DFT results

Within SevenNet-0 (machine-learned potential), Sr2PbTiO6 [No. 123] is found to have a bulk modulus K of 130 GPa.
Within SevenNet-0 (machine-learned potential), Ca2PbH6 [No. 164] is found to have a bulk modulus K of 49 GPa.
Within PET-OMat-S (machine-learned potential), Sr3PBi [No. 187] is found to have a bulk modulus K of 25 GPa.
TiP-type zirconium monoarsenide [No. 194] was studied in WC, where its bulk modulus K equals 131 GPa.
Within PET-MAD-S 1.6 (machine-learned potential), Pd6GeSi2 [No. 174] is found to have a bulk modulus K of 164 GPa.
Within PET-OMat-S (machine-learned potential), ordered Hf0.5Zr1.5Cu [No. 10] is found to have a bulk modulus K of 105 GPa.
VPtNi [No. 47] was studied in MACE-MPA-0 (machine-learned potential), where its bulk modulus K equals 236 GPa.
Within MACE-MPA-0 (machine-learned potential), Ge3C [No. 156] is found to have a bulk modulus K of 105 GPa.